Computed values

VWIrNi [Pmmm]; PBEsol; electrical resistivity at 300 K 12 uOhm cm
SrAgSi [I-4m2]; PBEsol; electrical resistivity at 300 K 102 uOhm cm
Sc2PSe [P4/mmm], using the Sc2AsSe cell parameters; PBEsol; electrical resistivity at 300 K 20 uOhm cm
RuPt2 [P-3m1]; PBEsol; electrical resistivity at 300 K 11 uOhm cm